Simulation summary

* orthorhombic Ag2CdTiS2Se2 [Fmm2]: SevenNet-l3i5 (machine-learned potential) lowest optical-branch frequency at the BZ center (negative for an imaginary mode) 38.69 cm^-1
* trigonal NaAgPtH6 [P312]: r²SCAN lowest optical-branch frequency at the BZ center (negative for an imaginary mode) 35.63 cm^-1
* CuPt-ordered In0.5Al0.5P, (0001)-plane biaxial strain: -1%: PET-OMat-S+D3(BJ) (machine-learned potential) lowest optical-branch frequency at the BZ center (negative for an imaginary mode) 66.05 cm^-1, lattice thermal conductivity (κ_xx + κ_yy + κ_zz)/3 at 300 K 32.99 W/m·K, κ_L perpendicular to c at 300 K 36.06 W/m·K, lattice contribution to the c-axis thermal conductivity at 300 K 26.87 W/m·K, average κ_L at 300 K (isotopically pure) 33.09 W/m·K
* monoclinic Co2PtNi2 [C2/m]: EAM (force field) lowest optical-branch frequency at the BZ center (negative for an imaginary mode) 133.5 cm^-1
* tetragonal NbCu3 [P4/mmm]: PBEsol lowest optical-branch frequency at the BZ center (negative for an imaginary mode) 130.6 cm^-1, ab-plane electron-phonon resistivity at 300 K 10.03 uOhm cm, λ 0.468, electron mean free path λ (300 K) 8.332 nm
* tetragonal ordered K2Se0.5Te0.5 [P4/mmm]: PET-MAD-S 1.6 (machine-learned potential) lowest optical-branch frequency at the BZ center (negative for an imaginary mode) 63.79 cm^-1, lattice thermal conductivity (κ_xx + κ_yy + κ_zz)/3 at 300 K 1.843 W/m·K, κ_L perpendicular to c at 300 K 1.951 W/m·K, lattice contribution to the c-axis thermal conductivity at 300 K 1.629 W/m·K, average κ_L at 300 K (isotopically pure) 1.857 W/m·K
* orthorhombic BaSr3H4N4 [Imm2]: r²SCAN+D4 lowest optical-branch frequency at the BZ center (negative for an imaginary mode) 89.82 cm^-1, mean high-frequency relative permittivity 4.106, mean long-wavelength refractive index 2.026
* hexagonal TaZnNi [P63/mmc]: PBEsol lowest optical-branch frequency at the BZ center (negative for an imaginary mode) 84.64 cm^-1, ab-plane electron-phonon resistivity at 300 K 50.87 uOhm cm, ρ_c (phonon-limited, 300 K) 19.39 uOhm cm, λ 0.491, electron mean free path λ (300 K) 4.380 nm
* Ba2LaTaO6 [Fm-3m]: PBEsol lowest optical-branch frequency at the BZ center (negative for an imaginary mode) -152.2 cm^-1
* tellurobismuthite (bismuth(III) telluride), -1.5% strain applied along the [11-20] axis: GFN1-xTB (tight binding) lowest optical-branch frequency at the BZ center (negative for an imaginary mode) 45.26 cm^-1
* MoPt2-type WPt2, (001)-plane biaxial strain: +3%: HSE12 lowest optical-branch frequency at the BZ center (negative for an imaginary mode) 94.01 cm^-1
* rhombohedral Na2SnGeCl6 [R3], fixed Na2SnGeBr6 cell: HISS (remark: doubtful: a control may not isolate what it is meant to, or may not be quite as described) lowest optical-branch frequency at the BZ center (negative for an imaginary mode) 19.46 cm^-1
* tetragonal SrPb2SnO [P4/mmm], fixed Ba2SrSnO cell: HSE06 lowest optical-branch frequency at the BZ center (negative for an imaginary mode) -176.7 cm^-1
* Zr4C2SbTe [P-6m2]: PBEsol lowest optical-branch frequency at the BZ center (negative for an imaginary mode) 86.41 cm^-1, ab-plane electron-phonon resistivity at 300 K 22.60 uOhm cm, ρ_c (phonon-limited, 300 K) 39.29 uOhm cm, λ 0.426, electron mean free path λ (300 K) 7.957 nm
* inverse perovskite La3InO, P = 1.5 GPa: r²SCAN lowest optical-branch frequency at the BZ center (negative for an imaginary mode) 90.14 cm^-1
* tetragonal Co5Ni [P4/mmm], fixed Rh5Ni cell: HSE06 (remark: doubtful: the run may have ended in a false, metastable or unconverged electronic or spin state) lowest optical-branch frequency at the BZ center (negative for an imaginary mode) -130.5 cm^-1
* rhombohedral Li4CaP2 [R-3m]: PET-OMat-S+D3(BJ) (machine-learned potential) lowest optical-branch frequency at the BZ center (negative for an imaginary mode) 159.5 cm^-1, lattice thermal conductivity (κ_xx + κ_yy + κ_zz)/3 at 300 K 4.527 W/m·K, κ_L perpendicular to c at 300 K 4.738 W/m·K, lattice contribution to the c-axis thermal conductivity at 300 K 4.105 W/m·K, average κ_L at 300 K (isotopically pure) 4.579 W/m·K
* rhombohedral In3GaAsSb3 [R3m]: PET-OMat-S (machine-learned potential) lowest optical-branch frequency at the BZ center (negative for an imaginary mode) 26.19 cm^-1, lattice thermal conductivity (κ_xx + κ_yy + κ_zz)/3 at 300 K 8.083 W/m·K, κ_L perpendicular to c at 300 K 8.563 W/m·K, average κ_L at 300 K (isotopically pure) 8.122 W/m·K
* rhombohedral ordered AlAs0.25Sb0.75 [R3m]: LDA lowest optical-branch frequency at the BZ center (negative for an imaginary mode) 44.55 cm^-1
* rhombohedral MgZnSSe [R3m], (10-10)-plane biaxial strain: +3%: PBEsol lowest optical-branch frequency at the BZ center (negative for an imaginary mode) 38.49 cm^-1
* monoclinic Cu2GeS3 [Cc], -1.5% biaxial strain in the (001) plane: PET-OMat-S (machine-learned potential) lowest optical-branch frequency at the BZ center (negative for an imaginary mode) 59.02 cm^-1
* trigonal zinc(II) sulfide [P3m1], (10-10)-plane biaxial strain: -0.5%: PBEsol lowest optical-branch frequency at the BZ center (negative for an imaginary mode) 32.77 cm^-1
* orthorhombic ScGa2N3 [Imm2]: PBEsol lowest optical-branch frequency at the BZ center (negative for an imaginary mode) 162.1 cm^-1, mean high-frequency relative permittivity 6.420, mean long-wavelength refractive index 2.534
* rhombohedral ordered AlP0.6Sb0.4 [R3m], ε_biax = -4.5% in the (10-10) plane, all other strains zero: PET-OMat-S (machine-learned potential) lowest optical-branch frequency at the BZ center (negative for an imaginary mode) 21.62 cm^-1